Calculated properties

| formula | space group | case | method | remark | result | experimental value |
|---|---|---|---|---|---|---|
| delta-WO₃ | - | - | r²SCANh, of the electrons alone, at long wavelengths | - | birefringence 0.257; refractive index 2.215 | WO3 (P21/c): size of the birefringence = 0.42 (single crystal, 298 K, maximum birefringence, modified Chaulnes method), refractive index = 2.5 (single crystal, 298 K, mean of principal indices, modified Chaulnes method) |
| trigonal KSc₄B₄O₂N | No. 164 | - | r2SCAN | - | density 3.72 g/cm³; energy above competing phases 83 meV/atom; cohesive energy 6.10 eV/atom; states at Fermi level 0.20 per eV per atom | - |
| Sc5GaGe2 | Cmcm | - | r2SCAN | - | density 4.47 g/cm³; energy above competing phases -5 meV/atom; cohesive energy 4.66 eV/atom; states at Fermi level 0.50 per eV per atom | - |
| tetragonal NaInAs₂ | No. 113 | - | HSE06 | - | calculated least direct gap 1.43 eV | - |
| monoclinic BaTa₂O₆ | No. 12 | - | r²SCANh | without LO-TO splitting | highest zone-center phonon 864 cm-1 | - |
| monoclinic AgFePtO₄ | No. 10 | - | r²SCAN+U | - | volume 14.3 Å³/atom | - |
| monoclinic (B₃P₄H₁₆)(BF₄) | No. 11 | (100) facet | r²SCAN+rVV10 | - | ionization potential 6.97 eV | - |
| trigonal TiNb₂ | No. 164 | - | r2SCAN | - | shear modulus 34 GPa; Young's modulus 95 GPa | - |